Q: What does rev-vdW-DF2 give for the reaction NiCp(NO)(g) + 1/2 Si2Cl6(g) + 9/2 H2(g) → NiSi(s) + CpH(g) + 3 HCl(g) + NH3(g) + H2O(g) (remark: this method missed its lab check, putting depositions too far uphill)?
A: The ΔEel for the reaction is -2.03 eV, the thermodynamic driving force as ΔG of reaction at 200 °C, each gas at 1 bar is -1.87 eV, the thermodynamic driving force as ΔG of reaction at 300 °C, each gas at 1 bar is -1.94 eV and the thermodynamic driving force as ΔG of reaction at 400 °C, each gas at 1 bar is -2.00 eV.

Q: What does PBEsol on r²SCAN geometries give for the model's 4 O atoms bonded to two Si and one W in the amorphous SiO2 in a stack of W(110)–amorphous SiO2–W(110) junction with O added at an areal density of 1.8 nm⁻² (remark: atoms' shifts narrowly missed their lab check; one small model of the interface; the stack has a lower, rebuilt form; the shift's zero is unsure by a few tenths of an eV)?
A: The average initial-state O 1s binding energy minus the mean value in the amorphous SiO2 layer 3–5.5 Å from the metal is 0.51 eV, the lowest initial-state O 1s chemical shift referenced to the mean peak position in amorphous SiO2 between 3 and 5.5 Å from the metal is 0.37 eV and the highest O 1s binding energy shift in the initial-state approximation, relative to the average binding energy in amorphous SiO2 at 3–5.5 Å from the metal is 0.61 eV.

Q: What does r²SCAN ΔSCF on r²SCAN+rVV10 geometries give for an Al atom (bonded to 2 C and Cl, and to O of the surface) of intact adsorbed AlMe2Cl on OH-terminated α-quartz SiO2(0001) with 9.7 OH nm⁻² as geminal silanols (coverage 0.70 × 10¹⁴ cm⁻²) (remark: not checked against measurements)?
A: The Al 2p3/2 core-level shift with respect to Al bound to 2 C and Cl in gaseous dimethylaluminum chloride is -1.55 eV, the initial-state part of the Al 2p3/2 shift (relative to Al bonded to 2 C and Cl in gaseous AlMe2Cl) is -0.71 eV and the final-state (screening) part of the Al 2p3/2 shift (relative to Al bonded to 2 C and Cl in gaseous AlMe2Cl) is -0.84 eV.

Q: What does LC-ωPBE-D3(BJ)/SMD//B3LYP-D4 give for Si–H bond cleavage in the silicon cluster model SiH(SiH3)2-H by OH⁻ in aqueous solution (associative attack at 1 molar etchant, with 3 more water molecules included explicitly) (remark: this method missed its lab check)?
A: The Gibbs energy of activation at 25 °C taken as the largest increase from the reactants or any preceding minimum is 73.6 kJ/mol and the common logarithm of the transition-state theory (TST) rate per bond per second in 1 molar etchant at 25 °C is -0.1.

Task: estimate the rev-vdW-DF2 result for the reaction SiN(C(CH3)(NCH3))(CH3)* → Me-amd* + Si* on Si-terminated CoSi2(111) (Me-amd: N,N'-dimethylacetamidinate).
Answer: length of the breaking N-Si bond in the transition state 2.85 Å, rigid-slab imaginary frequency at the first-order saddle point, given as a positive number 89 cm^-1, net atomic Bader charges summed over the adsorbate in the transition state -0.42 e and ΔE_ZPE‡ for the forward reaction -0.10 eV

Q: What does HISS give for substitutional N on the O site complexed with the O vacancy in indium gallium zinc oxide in P2/m, no. 10 (no cation disorder, O site with first shell of 2 Ga + 2 Zn at mean distance 1.99 Å and O site with first shell of 2 Ga + 2 Zn at mean distance 2.03 Å, net spin moment 1 μB in charge state 0 and 0 μB in charge state -1) (remark: one charge is never the lowest (negative U); such values missed their lab check)?
A: The spectral width of the emission at T = 0 K (h⁺ capture, initial q = -1) is 0.46 eV.

Q: What does scalar-relativistic r²SCAN give for a free pair of neutral chlorine and vanadium atoms (most stable electronic state found, plus sign indicates excess positive charge on the V side)?
A: The dipole at 0.2 Å internuclear separation is -3.08 D, the dipole at 0.25 Å internuclear separation is -1.53 D, the dipole at 0.3 Å internuclear separation is -2.11 D, the dipole at 0.35 Å internuclear separation is -2.09 D, the dipole at 0.4 Å internuclear separation is 0.37 D and the dipole at 0.45 Å internuclear separation is 4.43 D.

Q: What does HISS give for an O vacancy in amorphous In-Zn oxide (In:Zn = 1:1) (162-atom sample no. 5, Fermi level at the conduction band minimum, against ½O2) (remark: a learned potential made the glass; not checked against measurements; corrected for the glass's own relaxation)?
A: The E_f at the most stable site (q = +2) is 2.51 eV.

Task: estimate the r²SCAN result for substitutional B on the Mg site in magnesium monoxide (q = 0, 1 unpaired e⁻, off-site B).
Answer: on-site spring constant k_min of boron in the most compliant direction 17.2 eV/Å², on-site force constant of B along the intermediate principal axis 17.2 eV/Å² and on-site IFC of B (stiffest axis) 19.0 eV/Å²

Task: estimate the r²SCAN result for titanium at the commensurate interface between Cu(111) and the Ta-terminated (0001) surface of trigonal Ta2N (areal solute density 1/0.72 nm⁻², commensurate 13:9 surface cells, θ = 13.9°, ε(Ta2N) = -1.2%, -1.2%) (remark: not checked against measurements; an idealized interface, with no sites tried inside the Ta2N; the conductor would break within itself first).
Answer: ΔE_seg^s, bulk Cu substitutional site → Ta2N fracture surface (negative if segregation is favored) -0.18 eV

Q: What does r²SCAN+rVV10 give for the reaction C (second layer) + Ge (top layer) → C (top layer) + Ge (second layer) (direct exchange between the top two layers; the two bonded atoms swap places directly, with no adatom or vacancy to help) on H-covered Ge(001)-2×1 (2.56 nm² cell) (remark: a structure isn't fully relaxed)?
A: The ZPE contribution to the activation energy is -0.08 eV.

Q: What does r²SCAN+rVV10 give for Mo(CO)6 adsorbed on bare Ir(111) (coverage 0.98 per nm², intact) (remark: at best metastable, as a reacted form is lower in r2SCAN+rVV10)?
A: The shortest Mo_ads–Ir_surf bond distance is 2.83 Å, the shortest C_ads–Ir_surf bond distance is 1.91 Å, the largest Δr(Mo–C) upon adsorption is 0.339 Å and the largest Δr(C–O) upon adsorption is 0.032 Å.